r2SCAN meta-GGA predicts that Ir interstitial in a-La2Si2O7 (q = +3, ensemble mean over amorphous models, lowest-energy site in each) (remark: a learned potential made the glass) has a QTAIM charge of Ir of 1.28 e and a total spin moment M_tot of 1 μ_B.

DD-r²SCAN predicts that In on Si's site next to interstitial Fe in diamond cubic Si in Fd-3m (net spin 4 μB at charge +1 and 3 μB at charge 0) (remark: from an extrapolated curve; such barriers missed their lab check, and real ones can be far lower) has a classical hole capture barrier at charge 0 from the configuration coordinate diagram of 0.01 eV.

rev-vdW-DF2 gives gaseous BNH3F3 (from the crystal with space group Pbca, 8 formula units per primitive cell) a dipole moment of 6.18 D, a lowest normal-mode frequency (harmonic) of 132 cm-1, a mean B–F bond distance of 1.387 Å and a mean B–N bond distance of 1.677 Å.

ωB97M-V//ωB97X-D3(BJ) gives the gas-phase dissociation Se(OiPr)2 → Se(OiPr) + OiPr (remark: not checked against measurements) a bond strength (BDE, 0 K) of 2.44 eV.

LC-ωPBE-D3(BJ)/SMD//B3LYP-D4 gives the aqueous cleavage of the Si-N bond of Si(NH2)3-NH2 (a cluster model of silicon nitride) by acid hydrolysis with H3O⁺ (6 further explicit waters, etchant at 1 mol/L, associative path) (remark: this method missed its lab check; ωB97M-V's Si-N barriers are far below those from measured etch rates) a ΔG‡ at 25 °C (maximum rise in G from the reactants or any prior on- or off-path minimum) of 43.4 kJ mol⁻¹ and a log10 of the pseudo-first-order Eyring rate constant per bond in s⁻¹ at 25 °C and 1 mol/L etchant of 5.2.

one-shot HSE06 on r²SCAN+rVV10 orbitals and geometries gives a free-standing (101) film of 8 cation layers cut from polar orthorhombic (Pca21) HfO2 (polar axis c, with 1 × (O replaced by N on the positive face and O replaced by F on the negative face) per 36 Å² cell) (remark: not checked against measurements; the bare film is only metastable) an energy change from the bare film (per pair of charges put on the faces, taking up HF and NH3 and giving off H2O, negative if favorable) of -0.601 eV and a ΔIP vs. bare film (bulk VBM reference, mean of both surfaces) of 0.45 eV.

HSE06//r²SCAN+rVV10 gives Nb_1 on clean GaN(10-10) (remark: the same calculation in r2SCAN+rVV10 missed its lab check on barriers; the adatom is metastable, as it's lower once it enters or rearranges the surface; assumes that the spin changes freely along the path) a ΔE_hop, easy direction of 1.092 eV and a ΔE_hop, second easiest direction of 3.044 eV.

PBEsol ΔSCF on r²SCAN+rVV10 geometries predicts that a C atom (bonded to H, 2 C and Ru; C-C 1.42 Å, C-Ru 2.20 Å; one of 6 alike) of intact adsorbed (benzene)(1,3-cyclohexadiene)ruthenium on clean Co(0001) (1.19 nm⁻² coverage) (remark: not checked against measurements; partly dissociated, with a bond stretched by over 18%; a charge-transfer final state, so the main line may lie higher) has a core-level C 1s binding-energy shift (relative to C bonded to H, 2 C and Ru in gaseous Ru(C6H6)(chd), a mean over 6 such atoms, after adding the adsorbate-free surface's work function) of -0.22 eV.

LAK on r²SCAN geometries gives wurtzite CdS (P63mc) with Ga on 2.78% of the Cd sites (5.5×10²⁰ cm⁻³) (periodic array of neutral dopants, at the undoped r2SCAN+rVV10 lattice, no spin-orbit coupling) (remark: not checked against measurements) an E_F − E_C (rigid-band approximation, undoped host at the same electron concentration) of 0.887 eV and a density of states at the Fermi energy for a rigid-band model of the pristine host with equal electron density of 1.3e+21 per eV per cm³.

TASK on r²SCAN geometries gives anatase TiO2 (I41/amd) with Ge/(Ge+Ti) = 3.12% (9.1×10²⁰ cm⁻³) (periodic dopants in the neutral charge state, lattice vectors of the r2SCAN-relaxed undoped host, spin-orbit effects omitted) (remark: the same calculation in HSE06 missed its lab check) a computed E_g(doped) − E_g(undoped), taken between host-like band edges of 0.038 eV.

DD-PBE0 on HSE06 geometries gives a Ti–O defect pair (Ti_Si–O_i) in 4H-SiC (4H polytype, charge -1, spin 1/2, on the quasi-cubic site of Si, about Cs symmetry, nucleus: Ti with 1 O at 1.95 Å and 4 C at 2.03 to 2.08 Å, part of the defect and with the most spin) (remark: transition-metal guests' couplings missed their lab check; this charge is never the stable one; sensitive to the k-mesh; rough, as it's sensitive to the k-mesh; the orbital term is left out, and may be large) an axial component of the ⁴⁷Ti hyperfine tensor, (A∥ − a_iso)/2 of -9.41 MHz.

r2SCAN meta-GGA gives the P–vacancy pair (P_Ge–V_Ge) in α-Ge (at the measured lattice, charge -3, C3v symmetry, atom: the defect's P, with 3 Ge as neighbours) an Einstein wavenumber ν̃_E in the stiffest direction with the remaining atoms held fixed of 294 cm-1, a middle principal Einstein frequency of the atom with the rest of the lattice held fixed of 294 cm-1 and a ν̃_E (softest axis, all other atoms fixed) of 221 cm-1.

DD-r²SCAN + one-dimensional multiphonon theory with HSE06 coupling predicts that H in an interstitial position (H_i) in wurtzite BeO (net spin moment: 0 μB for charge +1, 1 μB for charge 0, metastable defect configuration for charge +1) (remark: one charge is never the lowest (negative U); one vibration describes it poorly; the carrier changes its orbital on the way; from an extrapolated curve; near or past the s-wave limit, so it only shows fast capture; such values missed their lab check badly, and real capture can be far faster) has a direct MPE electron capture cross section at room temperature (initial charge +1) of 3.4e-13 cm².

RPBE on r²SCAN geometries predicts that K on Nb's site in amorphous NbN (mean over sites) (remark: not checked against measurements; a learned potential made the glass; some hops differ from the host atom's; only 2 sites gave a value; sites were chosen for an easy hop of the host's atom) has a defect-pair binding energy with a neighbouring V_Nb (positive: attractive, negative: repulsive) of 0.61 eV.

TASK on r²SCAN geometries predicts that P-doped ZnO (P63mc, 6.25% of Zn sites substituted, 2.6×10²¹ cm⁻³) (neutral dopant superlattice, lattice fixed at the undoped r2SCAN value, C_s site, without SOC) (remark: the same calculation in HSE06 missed its lab check; the mass is rough, as the band is strongly mixed) has an optical m* for n-type carriers of 0.648 mₑ and a plasma energy E_p without background dielectric screening of 2.37 eV.

ωB97X-D3(BJ) predicts that gaseous Nb(O)Et3⁺ (doublet, rearranged, cation of: triethyloxoniobium) has a Nb Hirshfeld charge of 0.82 e, an O Hirshfeld charge of -0.33 e, a Hirshfeld ρ_s(Nb) of 0.14 and a Hirshfeld ρ_s(O) of 0.00.

rev-vdW-DF2 gives solid V(C11H16N)2 (C11H16N has SMILES CN1CCC(c2ccc[cH-]2)CC1) (molecular crystal, space group P-1, Z = 2 in the primitive cell) a mean V–C bond distance of 2.266 Å, a closest intermolecular H···H contact of 1.98 Å, a shortest N···H contact between neighbouring molecules of 2.57 Å, a shortest C···H contact between neighbouring molecules of 2.73 Å and a shortest V···C contact between neighbouring molecules of 4.24 Å.

transition-state theory with Eckart tunneling on PW6B95-D3(BJ)//ωB97X-D3(BJ) gives gas-phase ligand exchange between Co(CH2CHCH2)(CO)3 and SiH(CH3)3 to form CoH(CO)3 and Si(CH2CHCH2)(CH3)3 (remark: not checked against measurements) a base-10 logarithm of the limiting high-pressure rate constant k_∞ in cm³ molecule⁻¹ s⁻¹ at 100 °C of -34.7, a base-10 logarithm of the limiting high-pressure rate constant k_∞ in cm³ molecule⁻¹ s⁻¹ at 200 °C of -30.6, a base-10 logarithm of the limiting high-pressure rate constant k_∞ in cm³ molecule⁻¹ s⁻¹ at 300 °C of -28.0 and a base-10 logarithm of the limiting high-pressure rate constant k_∞ in cm³ molecule⁻¹ s⁻¹ at 400 °C of -26.1.

PBEsol ΔSCF on HSE06 geometries predicts that an added O atom (bonded to 2 Si at 1.61 to 1.65 Å with an angle of 138°; 0.7 Å into the Si from the interface) at interstitial O (charge 0; 0.7 Å into the Si from the interface) in a stack of SiO2-covered Si(110) (remark: atoms' shifts narrowly missed their lab check; one small model of the interface; includes this model's interface dipole) has a core-level shift (CLS) of O 1s from its mean binding energy inside the pristine (defect-free) amorphous SiO2 of -1.48 eV, an O 1s initial-state shift with respect to the average binding energy in the interior of the amorphous SiO2 without the defect of -0.11 eV and an O 1s CLS, screening part (ref. mean line inside defect-free a-SiO2) of -1.37 eV.

RPBE gives lattice diffusion of Sb in Rh (remark: the same calculation in r2SCAN missed its lab check) an activation energy of diffusion, E_a, with any defect formation energy included of 3.11 eV.

r²SCAN with half a core hole predicts that the mean spectrum of 48 random O atoms in In-Zn-O in the amorphous phase (In:Zn at. ratio 1:5) (defects: none, broadening: 1 eV, energy calibration: ZnO peak (expt.)) (remark: such values missed their lab check; a learned potential made the glass) has an O K-edge XANES onset energy at σ = 0.25 Mb of 531.59 eV, a normalized first moment of the O K-edge XAS spectrum over 528–548 eV of 538.77 eV and an O K-edge absorption peak energy (single peak) of 537.3 eV.

transition-state theory with Eckart tunneling on ωB97M-V//ωB97X-D3(BJ) predicts that Ir(acac)(CO)2(g) + HBr(g) → IrBr(CO)2(g) + Hacac(g) (Hacac: acetylacetone (enol), acac: acetylacetonate) (remark: this method missed its lab check on rates) has a base-10 logarithm of the limiting high-pressure rate constant k_∞ in cm³ molecule⁻¹ s⁻¹ at 100 °C of -21.9, a base-10 logarithm of the limiting high-pressure rate constant k_∞ in cm³ molecule⁻¹ s⁻¹ at 200 °C of -20.1, a base-10 logarithm of the limiting high-pressure rate constant k_∞ in cm³ molecule⁻¹ s⁻¹ at 300 °C of -19.0 and a base-10 logarithm of the limiting high-pressure rate constant k_∞ in cm³ molecule⁻¹ s⁻¹ at 400 °C of -18.1.

PBEsol on r²SCAN geometries gives Cu diffusion via vacancies in cubic Al1 Rh1 in Pm-3m (Al-site substitutional–vacancy pair, vacancy also on the Al site) (remark: not checked against measurements) an E_b(solute–vacancy), with E_b > 0 for attraction of -0.14 eV.

transition-state theory on RPBE//r²SCAN+rVV10 predicts that the reaction O-B(OMe)2* + H2O → O-B(OH)(OMe)* + MeOH (co-reactant's ligand exchange; following O-H* + B(OMe)3 → O-B(OMe)2* + MeOH; the grafted B is bonded to one O of the surface) on α-cristobalite SiO2(101) at a hydroxyl coverage of 4.9 nm⁻² (one OH per silanol Si) (cell area 1.63 nm²) (remark: r2SCAN+rVV10 missed its lab check on barriers; a higher saddle may lie on the way) has a log10 of the gas-surface reaction rate per available site (s⁻¹) at a reactant partial pressure of 1 Torr and 100 °C of -6.5, a log10 of the gas-surface reaction rate per available site (s⁻¹) at a reactant partial pressure of 1 Torr and 200 °C of -5.0, a log10 of the gas-surface reaction rate per available site (s⁻¹) at a reactant partial pressure of 1 Torr and 300 °C of -4.0, a log10 of the gas-surface reaction rate per available site (s⁻¹) at a reactant partial pressure of 1 Torr and 400 °C of -3.3, a log10 surface reaction rate constant (s⁻¹, from the adsorbed state, 100 °C) of 0.3 and a log10 surface reaction rate constant (s⁻¹, from the adsorbed state, 200 °C) of 2.6.